Simulation summary

C3H5NO (space group P2_1/c, monoclinic) | r²SCAN+rVV10 | quadrupole coupling size (N): 2.64 MHz | highest NQR line (N): 2.24 MHz
CsKPdBr4 (space group Pmmm, orthorhombic) | r²SCAN+rVV10 | quadrupole coupling size (K): 0.935 MHz | highest NQR line (K): 0.495 MHz | field gradient Vzz (Br): 36.8 ×10²¹ V/m² | field gradient's asymmetry (Br): 0.14 | quadrupole coupling size (Br): 275 MHz | highest NQR line (Br): 138 MHz
CaCuGe (space group P-6m2) | r²SCAN | quadrupole coupling size (Cu): 48.3 MHz | highest NQR line (Cu): 24.2 MHz | field gradient Vzz (Ge): 12.4 ×10²¹ V/m² | field gradient's asymmetry (Ge): 0.00 | quadrupole coupling size (Ge): 58.9 MHz | highest NQR line (Ge): 9.82 MHz
Nb3SI3Br3Cl (space group P3m1, trigonal) | r²SCAN+rVV10 | quadrupole coupling size (S): 4.66 MHz | highest NQR line (S): 2.33 MHz | field gradient Vzz (I): -27.3 ×10²¹ V/m² | field gradient's asymmetry (I): 0.84 | quadrupole coupling size (I): 454 MHz | highest NQR line (I): 123 MHz
Rb4Cu2BiAs (space group Amm2, orthorhombic) | r²SCAN+rVV10 | quadrupole coupling size (Bi): 70.2 MHz | highest NQR line (Bi): 11.2 MHz | field gradient Vzz (As): 3.23 ×10²¹ V/m² | field gradient's asymmetry (As): 0.85 | quadrupole coupling size (As): 24.3 MHz | highest NQR line (As): 13.5 MHz
BaCeInBr6 (space group P-31c, trigonal) | r²SCAN+U | quadrupole coupling size (In): 22.8 MHz | highest NQR line (In): 3.80 MHz | field gradient Vzz (Br): -7.89 ×10²¹ V/m² | field gradient's asymmetry (Br): 0.80 | quadrupole coupling size (Br): 58.9 MHz | highest NQR line (Br): 32.4 MHz
BaMg30MnO32 (space group P4/mmm, tetragonal) | r²SCAN+U | quadrupole coupling size (Mn): 16.1 MHz | highest NQR line (Mn): 4.83 MHz
SrCo2Al9 (space group P6/mmm, hexagonal) | r²SCAN | quadrupole coupling size (Co): 27.6 MHz | highest NQR line (Co): 5.92 MHz